Computed values

[GGA-PBEsol] MnCo3 (1 1 0) surface (P4/mmm), 5.9-Å-thick slab: magnetic moment = 2.11 μB/atom
[vdW-DF-C09] FeNi (P-6m2), (11-20) surface, 5.0 Å film (remark: doubtful: it includes the strain energy of another functional's geometry): surface energy per unit area = 3.07 J/m^2
[LDA+U] DyNiSb (F-43m): average DOS within approximately ±0.2 eV of the Fermi level = 2.451 states/eV per atom, Fermi-surface average of vF = 0.310 10⁵ m/s, spin polarization near the Fermi level = -97.43 %, largest atomic spin magnetic moment = 4.904 Bohr magnetons
[GGA-PBEsol] Hf2AlRu3 (P-3m1): volume = 15.4 A^3/atom
[LAK] niobium disilicide (P3212), neutral Si on the Nb site (Si_Nb), 27-atom simulation cell: average DOS within approximately ±0.4 eV of the Fermi level = 0.287 states/eV per atom
[GGA-PBE] Sn4SSeTe2 (P2/m), neutral S on the Te site (S_Te) (site 1 of 2), biaxially strained by -1.5% in the (001) plane (ordered-cell indices), supercell of 32 atoms, chemical potentials of the pure elements: E_form = -0.19 eV
[GGA-PBE] HfSn3O8 (C2/m), substitutional N impurity at the O site (N_O) (site 3 of 3), doped with 6.25% nitrogen: net magnetic moment of the simulation cell (spin only) = 1 Bohr magnetons, largest atomic spin magnetic moment = 0.688 Bohr magnetons
[GGA-PBEsol] Hf2TiCN2 (P3m1), substitutional P impurity at the C site (P_C), on 1 of 4 sublattice sites: substitutional energy = 1.21 eV
[r²SCAN] Al4Te2SeS, sheet: calculated energy band gap = 1.57 eV
[HSE] Sb2Se2Te (R-3m), two-dimensional structure, 2 ML (remark: doubtful: the k-points may have missed a band edge, or a crossing of bands): E_vac − E_CBM = 4.64 eV
[DFT-LDA] ordered InP0.5Sb0.5 (P-4m2), neutral In on the P site (In_P), 32-atom simulation cell: average nearest-neighbor outward relaxation at the defect site = 0.159 Å, maximum displacement of a host atom from its unrelaxed position = 0.205 Å
[AM05] HfTiV2O8 (P1): magnetic moment = 0.17 μB/atom
[PBE+D3(BJ)] Li3AlGa2S6 (C2): average electron effective mass = 0.23 mₑ
[GGA-PBEsol] Ge5Si9 (R3m), substitutional Bi impurity at the Ge site (Bi_Ge) (site 3 of 5), doped with 6.67% bismuth: unit cell dimension a = 3.915 Å, c-axis lattice parameter = 67.10 Å, average nearest-neighbor distance at the 4-coordinate dopant site = 2.654 Å, volume change per atom = 1.412 %
[GGA-PBEsol] FeGa (Pm-3m), substitutional Li impurity at the Ga site (Li_Ga), on 1 of 16 sublattice sites: average DOS within approximately ±0.4 eV of the Fermi level = 1.127 states/eV per atom, spin polarization near the Fermi level = -64.35 %, net magnetic moment of the simulation cell (spin only) = 13.54 Bohr magnetons, largest atomic spin magnetic moment = 1.005 Bohr magnetons
[GGA-PBE] Ti2NbTa2C5 (R3m), W substituting for Ti (site 1 of 2), 16.7% W: average DOS within approximately ±0.4 eV of the Fermi level = 0.309 states/eV per atom